Simulation summary

compound & space group & system & functional & remark & formation energy [eV per atom] & expt. \\
\hline
nickel cobalt sulfide (NiCo2S4) & Fd-3m, #227 & - & DFT-LDA & - & -0.73 & - \\
Li6VCl8 & Fm-3m & - & PET-OMat-S (machine-learned potential) & - & -1.84 & - \\
PdSeS & P21/c, #14 & - & PET-OMAD-S (machine-learned potential) & - & -0.30 & - \\
Y2GeSiO7 & Cm, #8 & - & r2SCAN meta-GGA & doubtful: it includes the strain energy of another functional's geometry & -3.21 & - \\
ZnCd2Se3 & I-4m2, #119 & - & PET-OMAD-S (machine-learned potential) & - & -0.59 & - \\
Fe7CoNi6 & P4/mmm & - & AM05 & doubtful: it includes the strain energy of another functional's geometry & -0.03 & - \\
ZnWO4 & C2/c & - & PBE+D3(BJ) & - & -1.89 & ZnWO4 (P2/c): formation enthalpy -293 kcal/mol (298 K) \\
TiZrHfN3 & Imm2, #44 & - & GGA-PBEsol & - & -1.93 & - \\
Ga5P4Sb & Imm2, #44 & - & PET-MAD-S 1.6 (machine-learned potential) & - & -0.43 & - \\
Pb3SnCo4Nb4 & P-43m, #215 & - & rSCAN & doubtful: it includes the strain energy of another functional's geometry & -0.08 & - \\
Cu3Ti-type SnCu3 & - & - & GGA-PBE & doubtful: it includes the strain energy of another functional's geometry & 0.06 & formation enthalpy -32.8 kJ/mol, or -0.085 eV/atom (orthorhombic Cu3Ti type) \\
GaInSeTe & R3m, #160 & 2D sheet, 1 layer & GGA-PBEsol & doubtful: it includes the strain energy of another functional's geometry & -0.38 & - \\
Au2AgSn3 & P-6m2 & - & r2SCAN meta-GGA & - & -0.07 & - \\
Sc2AlN3 & Immm & - & LAK & doubtful: it includes the strain energy of another functional's geometry & -1.73 & - \\
HfTiSr2O6 & I4/m, #87 & - & MACE-MPA-0 (machine-learned potential) & - & -3.41 & - \\
GaAl3O6 & R3, #146 & - & PW91 & doubtful: it includes the strain energy of another functional's geometry & -2.74 & - \\